B2GP-PLYP-D3(BJ)//ωB97X-D3(BJ) predicts that gaseous Ni(OH)⁻ (triplet, anion of: hydroxonickel) (remark: the singlet is spin-contaminated, so the true gap is probably about twice this; a ground state's spin is unsure) has an electronic energy of the singlet relative to the triplet of -0.42 eV.